First-principles data

With r²SCAN, we obtain for intermetallic La2YCu2 (P4/mbm) an electron occupation of the 3d subshell per copper atom of 9.7 and a centre of gravity of the occupied Cu 3d states with respect to the Fermi energy of -3.23 eV.
With r²SCAN, we obtain for SrNb8O14 (strontium niobium oxide) (Pbam) an electron occupation of the 4d subshell per niobium atom of 3.1, an occupied Nb 4d band centre relative to the VBM of -3.65 eV, an electron occupation of the 2p subshell per oxygen atom of 4.9 and an occupied O 2p band centre relative to the VBM of -5.04 eV.
Calculations on CaCuP (calcium copper phosphide) (P-6m2) with r²SCAN yield an electron occupation of the 3d subshell per copper atom of 9.8, a centre of gravity of the occupied Cu 3d states with respect to the Fermi energy of -3.54 eV, an electron occupation of the 3p subshell per phosphorus atom of 4.7 and a centre of gravity of the occupied P 3p states with respect to the Fermi energy of -3.28 eV.
Calculations on intermetallic La3RhPd (P-1) with r²SCAN yield an electron occupation of the 4d subshell per palladium atom of 9.2 and a centre of gravity of the occupied Pd 4d states with respect to the Fermi energy of -3.43 eV.
Calculations on Bi2CuTiO6 (P21/c) with r2SCAN+U yield an electron occupation of the 6s subshell per bismuth atom of 1.8, an occupied Bi 6s band centre relative to the VBM of -8.44 eV, an electron occupation of the 6p subshell per bismuth atom of 1.2, an occupied Bi 6p band centre relative to the VBM of -4.23 eV, an electron occupation of the 3d subshell per copper atom of 9.2 and an occupied Cu 3d band centre relative to the VBM of -3.79 eV.
With r2SCAN+U, we obtain for FeNbO3F (P21/m) an electron occupation of the 3d subshell per iron atom of 6.1, an occupied Fe 3d band centre relative to the VBM of -3.18 eV, an electron occupation of the 4d subshell per niobium atom of 2.5, an occupied Nb 4d band centre relative to the VBM of -5.18 eV, an electron occupation of the 2p subshell per oxygen atom of 4.9 and an occupied O 2p band centre relative to the VBM of -3.90 eV.
With r²SCAN, we obtain for Y8P3S4 (C2/m) an electron occupation of the 4d subshell per yttrium atom of 2.1, an electron occupation of the 3p subshell per phosphorus atom of 4.0, a centre of gravity of the occupied P 3p states with respect to the Fermi energy of -3.30 eV, an electron occupation of the 3p subshell per sulfur atom of 4.6 and a centre of gravity of the occupied S 3p states with respect to the Fermi energy of -5.24 eV.
Calculations on C24H12I4N2 (P-1) with r2SCAN+rVV10 yield an electron occupation of the 2p subshell per carbon atom of 2.7, an occupied C 2p band centre relative to the VBM of -5.54 eV, an electron occupation of the 1s subshell per hydrogen atom of 0.7, an occupied H 1s band centre relative to the VBM of -6.66 eV, an electron occupation of the 2p subshell per nitrogen atom of 3.3 and an occupied N 2p band centre relative to the VBM of -4.36 eV.
Calculations on La3ZnAl3Ge2 (P-62m) with r²SCAN yield an electron occupation of the 5d subshell per lanthanum atom of 2.3, a centre of gravity of the occupied La 5d states with respect to the Fermi energy of -2.29 eV, an electron occupation of the 4f subshell per lanthanum atom of 0.2, a centre of gravity of the occupied La 4f states with respect to the Fermi energy of -1.57 eV, an electron occupation of the 3d subshell per zinc atom of 9.9 and a centre of gravity of the occupied Zn 3d states with respect to the Fermi energy of -7.80 eV.
Calculations on Cu2CdB2O6 (P21/c) with r2SCAN+U yield an electron occupation of the 2p subshell per oxygen atom of 5.1 and an occupied O 2p band centre relative to the VBM of -3.63 eV.
Calculations on La3Ru8P8 (P4/mmm) with r²SCAN yield an electron occupation of the 3p subshell per phosphorus atom of 3.4 and a centre of gravity of the occupied P 3p states with respect to the Fermi energy of -4.69 eV.
With r2SCAN+rVV10, we obtain for Li2CeSnCl8 (lithium cerium tin chloride) (P-1) an electron occupation of the 3p subshell per chlorine atom of 5.4 and an occupied Cl 3p band centre relative to the VBM of -2.51 eV.
Calculations on cubic perovskite PZO with r²SCAN yield an electron occupation of the 2p subshell per oxygen atom of 4.9 and an occupied O 2p band centre relative to the VBM of -1.77 eV.
With r²SCAN, we obtain for intermetallic Ca2MgZn3 (P63/mmc) an electron occupation of the 3d subshell per zinc atom of 10 and a centre of gravity of the occupied Zn 3d states with respect to the Fermi energy of -7.21 eV.
Calculations on intermetallic Cr4Mn (I4/m) with r²SCAN yield an electron occupation of the 3d subshell per chromium atom of 5.0, a centre of gravity of the occupied Cr 3d states with respect to the Fermi energy of -2.69 eV, an electron occupation of the 3d subshell per manganese atom of 5.6 and a centre of gravity of the occupied Mn 3d states with respect to the Fermi energy of -3.53 eV.
With r2SCAN+rVV10, we obtain for Li2TlScI6 (lithium thallium scandium iodide) (R3) an electron occupation of the 6s subshell per thallium atom of 2.0, an occupied Tl 6s band centre relative to the VBM of -3.96 eV, an electron occupation of the 6p subshell per thallium atom of 1.0, an electron occupation of the 3d subshell per scandium atom of 1.6, an electron occupation of the 5p subshell per iodine atom of 5.4 and an occupied I 5p band centre relative to the VBM of -1.81 eV.